Calculated properties

tetragonal CoRhAl₂ in P4/mmm, tetragonal by optB86b-vdW (remark: doubtful: it includes the strain energy of another functional's geometry) → formation energy -0.8 eV/atom
cubic CaCo₂O₄ in Fd3̄m, cubic by LDA → formation energy -1.9 eV/atom
orthorhombic Cd₃SSeTe in Imm2, orthorhombic by PBE (remark: doubtful: it includes the strain energy of another functional's geometry) → formation energy -0.6 eV/atom
rhombohedral Ta₅W₂C₇ in R3̄m, rhombohedral by r2SCAN → formation energy -0.5 eV/atom
Li4CrMnO6 in C2/c by PBE+U → formation energy -2.2 eV/atom
orthorhombic TlSbI₄ in Cmmm, orthorhombic by PBE (remark: doubtful: it includes the strain energy of another functional's geometry) → formation energy -0.5 eV/atom
CoPdPAs in Pmm2 by TPSS (remark: doubtful: it includes the strain energy of another functional's geometry) → formation energy -0.2 eV/atom
orthorhombic Cd₂NiH₄ in Cmmm, orthorhombic by r2SCAN → formation energy 0.1 eV/atom
trigonal YTiZr₂ in P3m1, trigonal by LDA (remark: doubtful: it includes the strain energy of another functional's geometry) → formation energy 0.2 eV/atom
rhombohedral ordered Au₃Ga₀.₅Al₀.₅F₆ in R3̄m, rhombohedral by SevenNet-l3i5 (machine-learned potential) (remark: doubtful: it relaxed to a cell whose proportions differ from the given one's by over 8%) → formation energy -1.4 eV/atom
monoclinic MoCrB₈ in C2/m, monoclinic by PBEsol (remark: doubtful: it includes the strain energy of another functional's geometry) → formation energy -0.3 eV/atom
Cr21Ga2C6 in Fm-3m by PBE → formation energy 0.0 eV/atom
orthorhombic MoAl₄ in Immm, orthorhombic by RPBE (remark: doubtful: it includes the strain energy of another functional's geometry) → formation energy 0.1 eV/atom
BiSbTe3 in C2 by SevenNet-l3i5 (machine-learned potential) (remark: doubtful: it relaxed to a cell whose proportions differ from the given one's by over 8%) → formation energy -0.1 eV/atom
tetragonal ordered PbHf₀.₅Ti₀.₅O₃ in P4/mmm, tetragonal by PBEsol (remark: doubtful) → formation energy -2.5 eV/atom
orthorhombic AgInSnO₄ in Pmc2₁, orthorhombic by PBEsol (remark: doubtful: it includes the strain energy of another functional's geometry) → formation energy -1.3 eV/atom
trigonal ordered PtSSe₀.₅Te₀.₅ in P3m1, trigonal by PBE (remark: doubtful: it includes the strain energy of another functional's geometry) → formation energy 0.1 eV/atom
RbNaS in P4/nmm by PBEsol+D3(BJ) → formation energy -1.2 eV/atom
tetragonal SmAgGa₃ in I4̄m2, tetragonal by PBE → formation energy -0.4 eV/atom
MnNiAgAl in P4mm by PBE → formation energy -0.1 eV/atom
tetragonal V₃Nb₂C₅ in I4/mmm, tetragonal by PET-MAD-S 1.6 (machine-learned potential) → formation energy -0.6 eV/atom
rhombohedral ZnNiO₂ in R3̄m, rhombohedral by PBEsol → formation energy -1.0 eV/atom
W2Mo2Te5SSe2 in Cm by rVV10 → formation energy -0.3 eV/atom
orthorhombic Y₃Sc₅N₈ in Cmm2, orthorhombic by PBE (remark: doubtful: it includes the strain energy of another functional's geometry) → formation energy -1.8 eV/atom